Compound, Space group, Functional, Mixing energy relative to MgZnSiO4 and MgZnGeO4 in the Cm structure [meV atom⁻¹]
ordered MgZnSi0.5Ge0.5O4, Cm, PBEsol, -0.081